First-principles data

When an O atom (neighbours Zn at 1.91 Å (which has 4 O), Zn at 1.97 Å (3 O), In at 2.04 Å (4 O); 2.39 Å from the defect) at an O vacancy (charge 0; the missing O was bonded to 2 In and 2 Zn; nearest metals Zn at 1.6 Å, Zn at 1.8 Å, In at 1.8 Å, In at 2.5 Å and Zn at 3.7 Å) in amorphous multicomponent oxide with In, Ga and Zn cations in a mole ratio of 3:1:1 is calculated with HSE06 ΔSCF on r²SCAN geometries (remark: not checked against measurements; a learned potential made the glass), the EB(O 1s) − ⟨EB(O 1s, defect-free film)⟩ is -0.46 eV. We ran transition-state theory on RPBE with r²SCAN+rVV10's prefactor on a Cr adatom on Rh(100) (remark: the same calculation in r2SCAN+rVV10 missed its lab check on barriers; functionals disagree on its spin) and found that its adatom hop rate per path along the easy diffusion direction at 25 °C is 150 s⁻¹, its adatom hop rate per path along the easy diffusion direction at 100 °C is 18000 s⁻¹, its adatom hop rate per path along the easy diffusion direction at 250 °C is 4.3e+06 s⁻¹ and its adatom hop rate per path along the easy diffusion direction at 400 °C is 9.1e+07 s⁻¹. When an ordered monolayer of the carboxylic acid C12H25NO2 (R-COOH → RCOO* + ½ H2, R = 11-aminoundecyl) on adsorbate-free W(110) surface (molecular coverage 4.04 nm⁻², 2 per periodic cell) is calculated with rev-vdW-DF2 (remark: this kind of calculation missed its lab check; a carboxylate has bent over, and binds through its carbon too), the monolayer height, measured from the uncoated surface's highest atom to the molecules' highest atom with H omitted is 13.4 angstrom. When a Zn atom (neighbours O at 1.90, 1.95 and 2.02 Å; H at 1.66 Å; nearest metal Zn at 2.81 Å; 1.66 Å from the defect) at an O vacancy holding one H (charge +1; as H on metal; the missing O was bonded to 4 Zn; nearest metals Zn at 1.7 Å, Zn at 2.0 Å, Zn at 2.2 Å, Zn at 2.7 Å and Zn at 3.2 Å) in non-crystalline Ga-Zn oxide of metal composition Ga:Zn = 1:2 is calculated with LAK ΔSCF on r²SCAN geometries (remark: not checked against measurements; a learned potential made the glass; without the cell's charged background, about 0.2 eV higher per unit of positive charge), the EB(Zn 2p) − ⟨EB(Zn 2p, defect-free film)⟩ is 0.32 eV. We ran binary-encounter-Bethe (BEB) theory on Hartree-Fock orbitals with an ωB97M-V threshold on gaseous BH2(NHMe) (name: (methylamino)borane) (remark: this method missed its lab check) and found that its peak total electron-impact ionisation cross-section is 7.56 Å². We ran hybrid DFT (HSE06) on W on In's site next to a vacancy of Ga in InGaZnO4 (P2/m) (with its cations ordered, on the In site with 6 O neighbours at a mean 2.19 Å, net spin 0 μB at charge 0 and 1 μB at charge -1, in a metastable form at charge 0) (remark: the same atoms are lower as another defect; from an extrapolated curve; such barriers missed their lab check, and real ones can be far lower) and found that its Marcus-theory energy barrier to electron capture, initial charge 0 is 0.21 eV and its Eb (Marcus), hole capture, q = -1 is 0.68 eV. We ran r²SCAN on HSE06 geometries on C on O's site next to Nb on Hf's site in monoclinic HfO2 (P21/c) (charge +2, spin 1/2, on the O site with 3 Hf at a mean 2.08 Å, about C1 symmetry, nucleus: O with 3 Hf at 2.05 to 2.11 Å, 2.8 Å from the atom with the most spin) and found that its ¹⁷O nuclear quadrupole coupling e²Qq/h is -0.65 MHz and its spin density integrated over the atom's Voronoi cell is 0.019 electrons. We ran DFT-PBEsol on diffusion of titanium-site niobium via titanium vacancies in alpha-Ti (P63/mmc, hexagonal) (path: the lowest for long-range travel within one plane) (remark: a rival form or path lies close; this method missed its lab check) and found that its Em(ΔV/V0 = -1.5%, hydrostatic strain) is 0.364 eV, its Em(ΔV/V0 = +1.5%, hydrostatic strain) is 0.399 eV, its hopping barrier for (001) biaxial strain of -2% is 0.359 eV, its hopping barrier for (001) biaxial strain of +2% is 0.353 eV, its lowest migration barrier over all orientations with uniaxial stress along [100] giving -1% strain is 0.300 eV and its lowest migration barrier over all orientations with uniaxial stress along [100] giving +1% strain is 0.315 eV. When Mg on Si's site near Si on Co's site in CoSi2 (Fm-3m, cubic) is calculated with RPBE + defect scattering theory (remark: not checked against measurements), the Δρ0/c in the dilute limit is 9.60 μΩ cm per at.%. When a surface Zn atom (bonded to 3 F and O, and to Cl of the adsorbate; 1.4 Å below the adsorbate-free surface's top heavy atom) beside intact adsorbed HfCl4 on fluorinated wurtzite ZnO(10-10) with 11.9 F per nm² (surface coverage 0.75 nm⁻²) is calculated with r²SCAN on r²SCAN+rVV10 geometries (remark: the surface is metastable, as it has a lower form; at best metastable, as a reacted form is lower; a bond of the surface opens), the Bader atomic charge q(Zn) in the electronic ground state is 1.44 e and the q_Bader(Zn) with the core hole (hole charge included) is 2.04 e. When the nitrogen-antimony pair (NO–SbSn) in rutile SnO2 (P42/mnm, tetragonal) (charge +1, spin 1/2, about Cs symmetry, nucleus: Sn with 6 O at 2.05 to 2.09 Å, 4.71 Å from the atom with the most spin) is calculated with hybrid DFT (HSE06) (remark: the isotropic part lacks core polarization), the smallest-magnitude ¹¹⁹Sn A-tensor principal component is 16.6 MHz, the intermediate-magnitude principal component of the tin-119 hyperfine interaction is 16.6 MHz and the tin-119 hyperfine tensor eigenvalue with the largest absolute value is 18.5 MHz. We ran harmonic transition-state theory on r²SCAN+rVV10//rev-vdW-DF2 on Ru(cyclo-CCHCHCHCH)(C2H5)(CO)2* → Ru(C2H5)(CO)2* + cyclo-CCHCHCHCH* on Ru(10-15) (remark: the same calculation in rev-vdW-DF2 missed its lab check on barriers; an adsorbate's ring lies on the surface, and has nearly left its metal) and found that its log10 of the forward rate coefficient in s⁻¹ at 200 °C is 3.8, its log10 of the forward rate coefficient in s⁻¹ at 300 °C is 5.6 and its log10 of the forward rate coefficient in s⁻¹ at 400 °C is 6.8. We ran r²SCAN on HSE06 geometries on the niobium-vacancy pair (NbZr–VO) in monoclinic ZrO2 (charge -1, spin 1, on the O site with 4 Zr at a mean 2.21 Å, about C1 symmetry, nucleus: O with 3 Zr at 2.05 to 2.15 Å, 3.58 Å from the atom with the most spin) and found that its ¹⁷O nuclear quadrupole coupling e²Qq/h is -0.61 MHz and its spin density integrated over the atom's Voronoi cell is 0.031 electrons. When the reaction Si-Si + H2 → Si-H + H-Si of one molecule with one Si-Si bond in non-crystalline SiOₓ of composition x = 1.75 (Si40O70 cell) (lowest value found among bonds of this type) is calculated with r²SCAN+rVV10 (remark: barely checked against measurements; the glass is a bond-switching model; probably about 0.2 eV too low, to judge by coupled cluster on molecules), the ETS (vs. free gas + empty glass) is 2.26 eV. We ran r²SCAN+rVV10 on the band of the bend of GeH bonded to three Ge (6 modes per cell) at the reacting site before the step Ge-H* + MoO2Cl2 → Ge-MoO2Cl* + HCl on H-terminated Ge(100)-(2×1) (one H per dimer atom) (cell area 1.3 nm²) (remark: not checked against measurements) and found that its infrared intensity per cell for polarization perpendicular to the surface is 0.9 km/mol. We ran optB86b-vdW on an antiparallel CdI2-type PbCl2 bilayer, AbC AcB → AbC BaC interlayer sliding (site order: bottom to top, uppercase = anion) (remark: not checked against measurements) and found that its cell parameter a (kept at the isolated-layer value) is 4.286 angstrom, its change in electrostatic potential difference across the slab (vacuum above minus vacuum below) is 151.8 mV, its switchable 2D sheet polarization (half the size of the change in dipole per area normal to the plane) is 0.672 pC/m, its τ_max for interlayer sliding is 356 MPa, its C11 component of the monolayer's 2D stiffness tensor is 16.9 N/m and its C12 component of the monolayer's 2D stiffness tensor is 4.4 N/m. We ran DFT (r2SCAN) on a Si dangling bond (backed by two O and one Si) with added CH3 near the interface of SiO2 on Si0.75Ge0.25(110) strained to Si (a-SiO2 side of interface 1, d = 1.4 Å) (remark: one site in one model; shallow levels aren't counted; a lower structure may be missing) and found that its stable charge from the valence band maximum to the conduction band minimum of Si0.75Ge0.25 is 0.00 e. We ran r²SCAN + one-dimensional multiphonon theory with HSE06 coupling on the zinc-vacancy pair (ZnGa–VAs) in GaAs (spin magnetic moments of 1 and 0 μB in charge states -1 and -2, respectively) (remark: one charge is never the lowest (negative U); one vibration describes it poorly; such values missed their lab check badly, and real capture can be far faster) and found that its direct multiphonon electron capture cross-section at room temperature, charge state -1 is 2.5e-17 cm². When carbon substituting for aluminum (CAl) in ordered Ga0.25Al0.75P (P-43m, cubic) (atomically ordered alloy) is calculated with DD-RSH-CAM (remark: a charge may not be stable; this method missed its lab check), the (+1/0) thermodynamic transition level above the valence band edge is 1.84 eV, the (+1/0) thermodynamic transition level below the conduction band edge is 0.63 eV, the (0/-1) thermodynamic transition level above the valence band edge is 1.94 eV and the (0/-1) thermodynamic transition level below the conduction band edge is 0.52 eV. We ran DFT (r2SCAN) on zinc blende ZnO doped with Zr on 4.17% of cation sites, charge-compensated by cation vacancies on 4.17% of cation sites (unstressed, disorder represented by a single Zn44Zr2O48 quasirandom cell) (remark: not checked against measurements) and found that its total energy difference with respect to the wurtzite phase is 3.2 meV per formula unit. We ran rev-vdW-DF2 on the reaction CH3OH* → CH2OH* + H* on Mo(110) precovered with 7.1 CO per nm² (1.12 nm² cell) (remark: this method missed its lab check on clean surfaces' barriers) and found that its energy barrier for the surface reaction from the adsorbed initial state is 0.76 eV, its ETS − E(separately adsorbed products) is 0.72 eV and its difference in gas-referenced transition-state energy between the covered and clean surfaces (covered − clean) is -0.26 eV. When the reaction MoH2Cp2* → MoH2(Cp)* + (Cp)* on Si-terminated tetragonal MoSi2(112) precovered with 6.1 Cl per nm² (surface cell area 1.65 nm²) is calculated with rev-vdW-DF2 (remark: this method missed its lab check on clean surfaces' barriers; the surface itself rearranges; the layer rearranges into a higher form than its reference, and a lower one may exist; the search may have missed a lower arrangement of the layer; may include a further rebuilding of the surface; DFT didn't follow the whole path; it binds differently on the clean surface; the clean surface's value is doubtful), the difference in gas-referenced transition-state energy between the covered and clean surfaces (covered − clean) is 1.99 eV. We ran r²SCAN+rVV10 on the etch step (*Ge)(*Si)(*SiCl)GeCl + Cl(g) → (*Ge)(*SiCl)GeCl2 + *Si• (Cl• breaking the Ge-Si back bond, from the Ge side) on Si0.5Ge0.5(100)(2×1) with one Cl per dimer atom (at a site where one Ge atom starts bonded to Cl at 2.16, Si at 2.41, Si at 2.47, Ge at 2.44 Å, 1.22 nm² cell) (remark: this method missed its lab check on barriers; one random arrangement of the alloy; other bonds change too; semilocal DFT tends to lower or remove radicals' barriers; the saddle may be that of another motion; without the halogen atom's spin-orbit coupling) and found that its energy of the TS referenced to the separated reactants is -0.21 eV. When an O atom (bonded to 3 Ga; to 1 In and 2 Ga without the defect; 2.10 Å from the defect) at an O vacancy holding one H (charge -1; as H on metal; the missing O was bonded to 3 Ga; nearest metals Ga at 1.8 Å, Ga at 1.8 Å, Ga at 2.6 Å, Ga at 3.4 Å and Ga at 3.5 Å) in non-crystalline In-Ga oxide of metal composition In:Ga = 1:5 is calculated with DFT (r2SCAN) (remark: not checked against measurements; a learned potential made the glass; metals trap two of the electrons, and in HSE06 such forms are almost never as stable as charge +1; includes a lasting rearrangement of the glass; without the cell's charged background, about 0.2 eV higher per unit of positive charge; with the core hole its sign may differ), the initial-state contribution to the O 1s binding energy shift from the average over O atoms in the defect-free film is 0.07 eV and the ΔEB(O 1s, initial state) with respect to the same site in the defect-free cell is -0.11 eV. When the gas-phase reaction of (acac)Rh(cod) with SiH2Cl2 to form Rh(SiHCl2)(cod) and enolic acetylacetone (Hacac: acetylacetone (enol), acac: acetylacetonate, cod: 1,5-cyclooctadiene) is calculated with PW6B95-D3(BJ)//ωB97X-D3(BJ) (remark: not checked against measurements), the enthalpy of the singlet transition state for step 1 of 2 relative to the separated reactants at 298 K is 8.0 kJ mol⁻¹. We ran one-shot HSE06 on r²SCAN+rVV10 orbitals and geometries on a free-standing rutile (P42/mnm) GeO2(100) slab with 6 cation layers (2×2 supercell, 3 HF adsorbed on each surface per 51 Å² cell) (remark: not checked against measurements) and found that its surface energy γ (mean of both faces, relative to the crystal and free HF at 0 K) is -0.1 J m-2, its excess energy over bulk rutile (space group P42/mnm) and isolated HF at 0 K is -14.7 meV per cation and its E_ads per HF on the clean slab (negative if exothermic) is -1.157 eV. We ran hybrid DFT (HSE06) on the arsenic-fluorine pair (AsN–FN) in GaN (charge +1, spin 1/2, about C1 symmetry, nucleus: Ga with 4 N at 1.93 to 1.95 Å, 5.1 Å from the atom with the most spin) (remark: this charge is never the stable one; the isotropic part lacks core polarization) and found that its isotropic hf interaction constant a of ⁶⁹Ga is 45.4 MHz and its axial hyperfine coupling constant b of ⁶⁹Ga (with A∥ = a + 2b) is 3.12 MHz. We ran DD-PBE0 on HSE06 geometries on Y on Al's site next to a vacancy of N in wurtzite AlN (P63mc) (charge -2, spin 1/2, about Cs symmetry) and found that its net unpaired spin on all aluminum atoms combined is 0.50 electrons, its net unpaired spin on all nitrogen atoms combined is 0.24 electrons and its net unpaired spin on all yttrium atoms combined is 0.26 electrons. When acid-promoted Si-C bond cleavage of SiF3-CH2F by H3O⁺ in aqueous solution, a cluster model for as-deposited and plasma-treated low-k dielectrics (explicit solvation by 3 further H2O, 1 mol dm⁻³ etchant, by an associative mechanism) is calculated with ωB97M-V/SMD//B3LYP-D4 (remark: this method missed its lab check; probably too high, as the hydronium must stay beside the bond), the ΔG of the reactant complex vs. separated reactants (25 °C) is 35.3 kJ mol⁻¹, the relative free energy ΔG of the adduct IM1 at 25 °C (separated reactants taken as zero) is 42.2 kJ mol⁻¹, the free energy of the second transition state (2 hydrogen transfers) with respect to the isolated reactants at 25 °C is 52.3 kJ mol⁻¹, the Gibbs free energy of the second intermediate (adduct) relative to the separated reactants at 25 °C is 50.4 kJ mol⁻¹, the Gibbs energy of the third transition state relative to the separated reactants (Si-O forms, Si-C breaks and H transfer, 25 °C) is 169.9 kJ/mol and the relative free energy of the product complex (PC) at 25 °C, with the sum of the isolated reactants set to zero is -67.3 kJ mol⁻¹. We ran DD-r²SCAN on the fluorine-hafnium pair (FO–HfSi) in alpha-quartz SiO2 (overall spin moment 0 μB when the defect charge is +1, 1 μB when it is 0, metastable arrangement when it is 0) (remark: it has rearranged away from the named sites; one charge is never the lowest (negative U); such values missed their lab check) and found that its vertical emission energy for recombination of a conduction band electron with the defect in charge state +1 is 0.84 eV, its vertical photoionization energy for electron emission from charge state 0 is 4.83 eV, its Eem^vert (h⁺ capture, initial q = 0) is 5.75 eV and its vertical absorption energy for exciting a valence band electron to the defect at charge +1 is 9.74 eV. When HfO2:(Mg,W) in the polar Pca2₁ phase, on 6.25% and 6.25% of cation sites respectively (zero stress, one Hf28Mg2W2O64 SQS supercell, coherent switching, oxygen moving across the cation planes, Pbcm pathway) is calculated with DFT (LDA) (remark: the same calculation in r2SCAN+rVV10 missed its lab check; real films switch at far lower fields), the intrinsic coercive field for forward switching, from the steepest slope of the energy path is 18.0 MV/cm and the intrinsic Ec from the steepest slope of the path (backward) is 17.3 MV/cm. When a C atom (in C6H14N; bonded to H, N and 2 C; one of 2 alike) of the adsorbed product of the step SiH3(NiPr2) → SiH3* + NiPr2* on bare Al(111) (coverage 0.91 per nm²) is calculated with PBEsol ΔSCF on r²SCAN+rVV10 geometries (remark: not checked against measurements; the product may have lower forms), the core-level C 1s binding-energy shift (relative to C bonded to H, N and 2 C in gaseous SiH3(NiPr2), after adding the adsorbate-free surface's work function) is -1.75 eV.